With ωB97X-D3(BJ), we obtain for the gas-phase addition MoO2Cl2 + SiCl(CH3)3 → MoO(Si(CH3)3(O))Cl3 a Hirshfeld charge on the Mo in the first reactant of 0.89 e, a Si-Cl distance (reacting bond in the second reactant) of 2.08 Å, a Si-Cl Mayer bond order (reacting bond in the second reactant) of 1.09 and a Hirshfeld charge on the Si in the second reactant of 0.39 e.
With ωB97X-D3(BJ), we obtain for the homogeneous gas reaction in which Mo(CH₂CHCHCH₂)₂ oxidatively adds NH₃ to afford MoH(CH₂CHCHCH₂)₂(NH₂) a Hirshfeld charge on the Mo in the first reactant of 0.45 e, a N-H distance (reacting bond in the second reactant) of 1.01 Å, a N-H Mayer bond order (reacting bond in the second reactant) of 1.00 and a Hirshfeld charge on the N in the second reactant of -0.33 e.
With ωB97X-D3(BJ), we obtain for the gas-phase addition of HBr to MoO₂Cl₂ to form MoO(OH)BrCl₂ a Hirshfeld charge on the Mo in the first reactant of 0.89 e, a H-Br distance (reacting bond in the second reactant) of 1.42 Å and a H-Br Mayer bond order (reacting bond in the second reactant) of 0.99.
With ωB97X-D3(BJ), we obtain for the gas-phase oxidative addition Mo(CH2CHCHCH2)2 + SiH2Cl2 → MoH(CH2CHCHCH2)2(SiHCl2) a Hirshfeld charge on the Mo in the first reactant of 0.45 e, a Si-H distance (reacting bond in the second reactant) of 1.47 Å, a Si-H Mayer bond order (reacting bond in the second reactant) of 0.94 and a Hirshfeld charge on the Si in the second reactant of 0.35 e.
Calculations on the gas-phase reaction Mo(MeCp)(CO)(NO) + Si(OH)3(Si(OH)3) → Mo(Si(OH)3)2(MeCp)(CO)(NO) (second reactant: a molecular model of an oxygen vacancy, which is an Si-Si bond; surface modeled: silica) with ωB97X-D3(BJ) yield a Hirshfeld charge on the Mo in the first reactant of 0.43 e, a Si-Si distance (reacting bond in the second reactant) of 2.32 Å, a Si-Si Mayer bond order (reacting bond in the second reactant) of 0.88 and a Hirshfeld charge on the Si at the reaction site in the second reactant of 0.42 e.